{"formula": "rock-salt TaC", "sg": "Fm-3m", "case": "+0.75% biaxial strain in the (110) plane", "xc": "DFT (PBEsol)", "remark": "doubtful", "strain energy [meV atom⁻¹]": 2.403}
{"formula": "ZrSiC2", "sg": "P3m1", "case": "+1% uniaxial strain along [1-100]", "xc": "PET-MAD-S 1.6 (machine-learned potential)", "strain energy [meV atom⁻¹]": 1.114, "longitudinal stress in uniaxial tension (+) or compression (−) [GPa]": 2.611}